Simulation summary

When the point defect Li(C) in 3C-SiC (space group F-43m) (charge +3, Li relaxed off the site, like an interstitial beside a vacancy, no free-carrier scattering, 1e20 defects/cm³) is calculated with PBEsol (partly with r2SCAN force constants) + T-matrix and Boltzmann transport (remark: the same calculation in r2SCAN missed its lab check on dopants that give free carriers; the defect's scattering is probably a little low; may not be converged in the phonon mesh; from a small supercell, whose images affect the defect strongly), the 300 K lattice thermal conductivity with phonon MFPs boundary-limited to 20 nm is 27.1 W m⁻¹ K⁻¹, the 300 K lattice thermal conductivity with phonon MFPs boundary-limited to 100 nm is 54.1 W m⁻¹ K⁻¹ and the 300 K lattice thermal conductivity with phonon MFPs boundary-limited to 1000 nm is 87.8 W m⁻¹ K⁻¹.